Computed values

Formula & Space group & Case & Method & Remark & Result \\
\hline
InP & F-43m & P vacancy at the In core of the 90° Shockley partial, Burgers vector 1/6⟨112⟩, line along ⟨110⟩, glide plane (111), core structure: glide set, with the double-period reconstruction, one defect per 16.7 Å of line & r2SCAN & this method missed its lab check in Si & segregation energy to the dislocation for charge state 0, sign chosen so that positive means attraction 1.36 eV \\
2×1-reconstructed Si(100) slab with both atoms of every dimer singly F-terminated & - & Zr atom (in C9H17N2Zr; bonded to 2 N and 5 C, and to 2 F of the surface) of reacted ZrCp(NMe2)3 (split into C9H17FN2Zr (with F from the slab, on F) and C2H6N (on Si)), coverage 0.85 × 10¹⁴ cm⁻² & PBEsol ΔSCF on r²SCAN+rVV10 geometries & its lab check passed, but had no case like this; its calibration, in a metal, may not carry over; other products may be lower; less sure for a transition metal in a compound & Zr 3d5/2 core ionization energy (relative to the vacuum level of the surface with no adsorbate, calibrated using one experimental peak) 186.14 eV \\